First-principles data

With GGA-PBEsol, we obtain for Hf2CN (R-3m) (-3% biaxial strain in the (0001) plane) a lattice constant a of 3.122 Å, a lattice constant c of 16.07 Å, a density of 14.06 g/cm³, a mean distance to the nearest neighbour of 2.240 Å, a shortest distance from N to its first shell of neighbours of 2.257 Å and a longest distance from N to its first shell of neighbours of 2.257 Å.

Calculations on LaCa2CP (P4mm) (-1.5% biaxial strain in the (001) plane) with r²SCAN yield a lattice constant a of 4.546 Å, a lattice constant c of 6.111 Å, a density of 3.446 g/cm³, a mean distance to the nearest neighbour of 2.477 Å, a shortest distance from La to its first shell of neighbours of 2.246 Å and a longest distance from La to its first shell of neighbours of 2.246 Å.

Calculations on GaInCu2O4 (P-3m1) (-2.4% biaxial strain in the (0001) plane) with GGA-PBE yield a lattice constant a of 3.115 Å, a lattice constant c of 11.82 Å, a density of 6.283 g/cm³, a mean distance to the nearest neighbour of 1.924 Å, a shortest distance from O to its first shell of neighbours of 1.863 Å and a longest distance from O to its first shell of neighbours of 2.052 Å.

Calculations on MgNa2Se2 (Ibam) with GGA-PBEsol yield a lattice constant a of 7.015 Å, a lattice constant b of 11.33 Å, a lattice constant c of 6.301 Å, a density of 3.026 g/cm³, a mean distance to the nearest neighbour of 2.684 Å and a shortest distance from Se to its first shell of neighbours of 2.567 Å.

With GGA-PBE, we obtain for NaLiSbNbS6 (R3) (+3% uniaxial strain along [0001]) a lattice constant a of 6.358 Å, a lattice constant c of 22.41 Å, a density of 2.775 g/cm³, a mean distance to the nearest neighbour of 2.494 Å, a shortest distance from S to its first shell of neighbours of 2.361 Å and a longest distance from S to its first shell of neighbours of 3.039 Å.

With GGA-PBE, we obtain for Ca2Mn6As5 (I4/mmm) a lattice constant a of 3.862 Å and a lattice constant c of 29.88 Å.

With GGA-PBEsol, we obtain for KLaHfSnO6 (F-43m) a lattice constant a of 8.143 Å, a density of 7.026 g/cm³ and a mean distance to the nearest neighbour of 2.199 Å.

With r²SCAN, we obtain for Si3C (P3m1) a lattice constant a of 3.420 Å, a lattice constant c of 17.80 Å, a density of 2.659 g/cm³, a mean distance to the nearest neighbour of 2.040 Å, a shortest distance from Si to its first shell of neighbours of 1.919 Å and a longest distance from Si to its first shell of neighbours of 2.351 Å.

Calculations on CdMnSi2O6 (C2/c) with PBE+U yield a lattice constant a of 10.27 Å, a lattice constant b of 9.750 Å, a lattice constant c of 5.513 Å and a β of the conventional cell of 110.2 °.

Calculations on AlAuLu2Se5 (P3m1) with rev-vdW-DF2 yield a lattice constant a of 3.964 Å, a lattice constant c of 15.71 Å, a density of 7.528 g/cm³, a mean distance to the nearest neighbour of 2.687 Å, a shortest distance from Se to its first shell of neighbours of 2.613 Å and a longest distance from Se to its first shell of neighbours of 2.983 Å.

With r2SCAN+D3(BJ), we obtain for SnSSe (Cm) (-2% biaxial strain in the (001) plane) a lattice constant a of 13.52 Å, a lattice constant b of 3.670 Å, a lattice constant c of 9.049 Å, a density of 5.286 g/cm³, a mean distance to the nearest neighbour of 2.607 Å and a shortest distance from S to its first shell of neighbours of 2.570 Å.

With GGA-PBE, we obtain for Ag4SrCTe (R3m) a lattice constant a of 4.576 Å, a lattice constant c of 24.93 Å, a density of 7.258 g/cm³ and a mean distance to the nearest neighbour of 2.621 Å.